DFT results

## adsorbate-free Ir (111) facet, surface Ir atom (bonded to 9 Ir, and to Cl of the adsorbate; level with the adsorbate-free surface's top heavy atom; one of 3 alike) beside reacted ClF3 (split into Cl (on Ir) and 3 × F (on Ir)), surface coverage 0.98 nm⁻²
r2SCAN+rVV10 results
remark: other products may be lower
minimum bond distance r_min(Ir–Ir): 2.63 Å
maximum Ir–Ir bond length: 2.81 Å
length of the Ir-Cl bond to the adsorbed species: 2.45 Å